When an O-vacancy defect near the Hf0.5Zr0.5O2(100) (orthorhombic)/Al2O3 (amorphous) interface (3.9 Å into the amorphous Al2O3 from interface 2, at a site bonded to 3 Al) is calculated with TASK (remark: one site in one model; shallow levels aren't counted; a nearby site is lower; a lower state of another sort isn't counted; includes a wider rearrangement of the stack; a lower structure may be missing), the stable charge with the Fermi level at the VBM of orthorhombic Hf0.5Zr0.5O2 is 2 e and the stable charge with the Fermi level at the CBM of orthorhombic Hf0.5Zr0.5O2 is 0.00 e.